First-principles data

Crystal  Symmetry  Method  Remark  Conduction-band effective mass [m₀]
Al3B2P3As2  R3m  HSEsol  -  0.34
CsRbNa4Cu2S4  Cmmm, #65  r2SCAN  -  0.38
Ca3PbF8  Pm-3m, #221  r2SCAN  -  1.10
Ag4C2S3O3  Pm  PBEsol  -  0.87
LiHgSBr  P3m1, #156  v2-sregTM  -  0.10
Sr2CdP2  Cmc21, #36  optB88-vdW  -  0.14
MgHg2Se3  Cmc21, #36  MVS  -  0.16
In2PbF4  I4/mmm  rVV10  -  0.33
SrAg2Se2  P-3m1, #164  MS1  -  0.12
W4Se3S3Te2  P1  HSE06+D3(BJ)  -  0.41
AgGaSnO4  I-4, #82  rVV10  doubtful: the gap is so narrow that the bands may be inverted  0.25
Sr2NaO2Br  R-3m  r2SCAN  -  0.60
La5LuBi2O6  Cm  PBEsol  doubtful: the gap is so narrow that the bands may be inverted  1.31
Ga3AlBAs5  Imm2  r2SCAN  -  0.14
GaAl6P2As5  R3m, #160  PBEsol  -  0.32
K4SSe  C2/m  HSE06  -  0.29
ScSbSe3  P21/m, #11  PBEsol  -  0.58
Sr2AgCuO4  C2/m, #12  TASK  doubtful  1.22
Mg2SiTe4  I-42m, #121  r²SCAN+D4  -  0.63
Ba2CaSnTe4  P2/m  PBEsol  doubtful  0.39
ScBi2S4Br  C2/m, #12  PBEsol  doubtful: it relaxed to a cell whose proportions differ from the given one's by over 8%  0.22
MgCd3Se2Te2  Cmm2, #35  r2SCAN  -  0.13
RbCrS2  R3m  PBEsol  -  0.83
Y4Sc2WO12  P1, #1  r²SCAN+rVV10  doubtful  4.05